Calculated properties

Formula & System & Method & Remark & Result \\
\hline
AlN(0001) surface with three F atoms per four surface Al atoms & surface Al atom (bonded to 3 N, and to C of the adsorbate; 1.8 Å below the adsorbate-free surface's top heavy atom) beside reacted InMe3 (split into C2H6In (on Al and F) and CH3 (on Al)), 1.00 nm⁻² coverage & HSE06 ΔSCF on r²SCAN+rVV10 geometries & its lab check passed, but had no case like this; the slab has an unscreened polarization field; the slab's own field lowers the top's lines by roughly 0.55 eV against the substrate's; its calibration, in a metal, may not carry over; other products may be lower & core-level Al 2p3/2 binding energy (from the vacuum level of the adsorbate-free surface, calibrated to one measured line) 80.46 eV \\
Si(100)-(2×1), with one OH and one H on each dimer, and every OH on the same side of the row & Al atom (in C6H19AlN3; bonded to 3 N, and to O of the surface) of reacted Al(NMe2)3 (turned into C6H19AlN3 (with H from the slab, on O)), coverage 0.85 per nm² & HSE06 ΔSCF on r²SCAN+rVV10 geometries & its lab check passed, but had no case like this; the surface is metastable, as it has a lower form; its calibration, in a metal, may not carry over; other products may be lower & core-level Al 2p3/2 binding energy (from the vacuum level of the adsorbate-free surface, calibrated to one measured line) 77.94 eV \\
clean Al(111) & surface Al atom (bonded to 3 Al, and to 5 C and Pt of the adsorbate; 2.3 Å above the adsorbate-free surface's top heavy atom) beside reacted Pt(MeCp)Me3 (split into C3H9Pt (on Al) and C6H7 (on Al)), 0.91 nm⁻² coverage & RPBE ΔSCF on r²SCAN+rVV10 geometries & its lab check passed, but had no case like this; other products may be lower & core-level Al 2p3/2 binding energy (from the Fermi level, calibrated to one measured line) 73.55 eV; core-level Al 2p3/2 binding-energy shift (relative to the substrate's own line) 0.90 eV \\
TiN(111), with a full layer of NH in the places of the next N & Al atom (bonded to 3 Cl, and to N of the surface) of intact adsorbed AlCl3, coverage 1.08 per nm² & RPBE ΔSCF on r²SCAN+rVV10 geometries & its lab check passed, but had no case like this; an idealized termination; its calibration, in a metal, may not carry over; a bond of the surface opens & core-level Al 2p3/2 binding energy (from the Fermi level, calibrated to one measured line) 74.40 eV \\
α-quartz SiO2(10-10) with 7.6 vicinal ≡Si-OH per nm² & Al atom (bonded to 3 C, and to O of the surface) of intact adsorbed AlMe3, 0.76 nm⁻² coverage & HSE06 ΔSCF on r²SCAN+rVV10 geometries & its lab check passed, but had no case like this; its calibration, in a metal, may not carry over & core-level Al 2p3/2 binding energy (from the vacuum level of the adsorbate-free surface, calibrated to one measured line) 77.93 eV \\
clean W(110) & Al atom (bonded to 4 W of the surface) of the adsorbed product of the step AlMe* → Al* + Me* (earlier: AlMe3 monomer dissociates at its bond to Me, then the fragment gives Me to the face), 0.88 nm⁻² coverage & RPBE ΔSCF on r²SCAN+rVV10 geometries & its lab check passed, but had no case like this; its calibration, in a metal, may not carry over; the product may have lower forms & core-level Al 2p3/2 binding energy (from the Fermi level, calibrated to one measured line) 71.70 eV \\
bare, unpassivated (110) RuAl & surface Al atom (bonded to 6 Ru and 4 Al, and to Mg of the adsorbate; 0.1 Å below the adsorbate-free surface's top heavy atom; one of 2 alike) beside intact adsorbed MgCp2, 1.00 nm⁻² coverage & r²SCAN ΔSCF on r²SCAN+rVV10 geometries & its lab check passed, but had no case like this; partly dissociated, with a bond stretched by over 18%; its calibration, in a metal, may not carry over; at best metastable, as a reacted form is lower & core-level Al 2p3/2 binding energy (from the Fermi level, calibrated to one measured line) 71.84 eV \\